[HISS] N on O's site near the interface of amorphous HfO2 on amorphous In3GaZn2O8, 0.5 Å into the amorphous In3GaZn2O8 from interface 1 (remark: one site in one model; shallow levels aren't counted; includes a wider rearrangement of the stack; a more oxidized form may be more stable): stable charge state at the VBM of amorphous In3GaZn2O8 = 5 e, stable charge state with the Fermi level at the conduction band minimum of a-In3GaZn2O8 = -1 e
[TASK] oxygen vacancy with incorporated sulfur near the interface between amorphous Al2O3 and the amorphous In3GaZn2O8 beneath it, in the amorphous Al2O3, 0.4 Å away from interface 1 (remark: one site in one model; shallow levels aren't counted; the passivant doesn't stay bonded at the defect; a more oxidized form may be more stable; its depth differs with its charge): stable charge state at the VBM of amorphous In3GaZn2O8 = 6 e